Calculated properties

Sc₂Pd₂Sn (P4/mbm)
functional: r2SCAN
B_0: 112 GPa

Cd₃STe₂ (P3m1), neutral Te monovacancy (site 4 of 4), 48-atom cell, from the pure elements
functional: HSE06
remark: doubtful: it includes the strain energy of another functional's geometry
energy of formation: 2.94 eV

TiMo₂RuN₄ (P-3m1), O atom occupying a N lattice site (next to 3 Mo and 3 Ti), 1 in 16
functional: vdW-DF3-opt2
remark: doubtful: the cells may differ in a second way, such as a distortion that only some of them made, so their differences needn't come from the stated change
average DOS within approximately ±0.4 eV of the Fermi level: 0.620 states/eV per atom

NbCoB₂ (Pnma), (010) slab, 4.7 Å film
functional: LDA
average DOS within approximately ±0.2 eV of the Fermi level: 0.833 states/eV per atom

Sc₆Ir₅Pt (Cmmm), neutral Ir monovacancy (site 2 of 3), 36-atom cell
functional: HSE06
remark: doubtful
average DOS within approximately ±0.4 eV of the Fermi level: 0.278 states/eV per atom

L12 TiIr₃, (311) slab, 5.8 Å film
functional: vdW-DF-C09
electron work function: 4.36 eV

Ga4Te5Se (P1)
functional: OFR2
remark: doubtful: it includes the strain energy of another functional's geometry
ΔH_f: -0.38 eV atom⁻¹

Pb₃CdS₂Se₂ (R-3m), (11-20) slab, 4.2 Å film
functional: HISS+SOC
calculated energy band gap: 2.58 eV

Pt4In (C2/c), Cd substituting for In, 1 in 6
functional: optB88-vdW
average DOS within approximately ±0.4 eV of the Fermi level: 0.651 states/eV per atom

Ca₂Pt₇CuP₃ (I-4m2), neutral Pt monovacancy (site 2 of 4), 26-atom cell, from the pure elements
functional: PBEsol
energy of formation: 1.74 eV

In₂Ga₆AsPSb₆ (Imm2)
functional: PBEsol
calculated energy band gap: 0.00 eV

Bi3AsTe3 (P21/m), (010) surface, 4.3 Å film
functional: LDA
ionization energy: 4.85 eV